With PBEsol, we obtain for the band of the antisymmetric Hf-Cl stretch of Cl bonded to Hf (2 modes per cell) at the reacting site after the step O-H* + HfCl4 → O-HfCl3* + HCl on α-quartz SiO$_{2}$(0001) (9.7 geminal silanols nm⁻²) (in-plane cell area of 1.4 nm²) (remark: not checked against measurements; the product may have lower forms; less sure, as it couples to atoms that were held; rough, from few k-points) an infrared intensity per cell, sum of the two in-plane polarizations of 170 km/mol.
With HSE06, we obtain for a fluorine-on-oxygen substitution neighboring a lutetium-on-hafnium substitution in m-HfO$_{2}$ (at the O site with 3 Hf neighbors (average distance 2.08 Å), spin moment 0 μB in the 0 charge state and 1 μB in the -1 charge state) (remark: depends on the cell's size; such energies were too low in their lab check) an E$_{opt}$ (vertical), electron photoionization to the conduction band from charge -1 of 1.09 eV.